Calculated properties

## CClAs [I4mm]
rVV10 results
formation energy: 0.8 eV per atom

## ScB2N3 [No. 187]
r2SCAN+rVV10 results
formation energy: -0.4 eV per atom

## ZnSnO3 [No. 38]
RPA@r2SCAN results
remark: doubtful: it includes the strain energy of another functional's geometry
formation energy: -1.5 eV per atom

## Mg3Hg2Se2Te3 [No. 44]
PBEsol results
formation energy: -0.6 eV per atom

## SbS2 [No. 12]
PET-MAD-S 1.6+D3(BJ) (machine-learned potential) results
formation energy: -0.3 eV per atom

## Ba2Ni3O8 [No. 12]
BEEF-vdW results
remark: doubtful: it includes the strain energy of another functional's geometry
formation energy: -1.4 eV per atom

## Cu5Al4 [No. 139]
SG4 results
remark: doubtful: it includes the strain energy of another functional's geometry
formation energy: -0.2 eV per atom

## In5Ga3P8 [No. 12]
r2SCAN results
formation energy: -0.1 eV per atom

## V3Ga [No. 194]
LDA results
formation energy: -0.1 eV per atom

## Cd7O3Te4 [No. 160]
r2SCAN results
formation energy: -0.6 eV per atom

## CrRh2 [No. 8]
HSE06 results
formation energy: 0.3 eV per atom

## GeTeS4 [No. 10]
r2SCAN+D3(BJ) results
formation energy: -0.1 eV per atom